crystal; space group; system; theory; result; measured
Pt2HgSe3; P-3m1; -; DFT (PBE); density of states within about 0.4 eV of the Fermi energy 0.154 states/eV per atom; -
Cr₃As₂O₈; P2₁/c; -; PBE+U; maximum local spin moment 3.750 Bohr magnetons; -
AlSb; F-43m; on the lattice of GaSb; revPBE+D3(BJ); calculated bandgap energy 1.35 eV; unstrained AlSb (zincblende, F-43m): band gap = 1.63 eV
SnGeSeTe; P4mm; -1.5% uniaxial strain along [100]; DFT (PBEsol); "unit-cell edge length c 6.151 angstrom; mass per unit volume 6.165 g/cm³; mean distance to the closest neighbouring atom 2.767 angstrom; minimum distance from Te to its nearest neighbors 2.973 angstrom; maximum distance from Te to its first-shell neighbors 3.128 angstrom; average transverse strain 0.463 %"; -
ordered MgZr₀.₅Hf₀.₅S₃; R3; constrained to the Mg₂ZrTiS₆ lattice; DFT (PBE); "mean distance to the closest neighbouring atom 2.506 angstrom; mean distance between the hafnium site and the 6 closest atoms 2.531 angstrom"; -
vacancy-ordered double perovskite K2PtBr6; Fm-3m; -; GW (G₀W₀@PBEsol); calculated bandgap energy 3.05 eV; -
CrSb; P63/mmc; on the lattice of CrAs; LDA (VWN); "density of states within about 0.2 eV of the Fermi energy 0.790 states/eV per atom; average Fermi velocity 2.926 10⁵ m/s; near-EF spin polarization 8.99 %; maximum local spin moment 1.645 Bohr magnetons"; unstrained CrSb (B8_1 (NiAs type), P63/mmc): ordered moment = 2.7 μB (for Cr, given as 2S, below Neel point, neutron diffraction)
Cd3ZnSe4; Cm; -; GLLB-SC; calculated bandgap energy 1.43 eV; -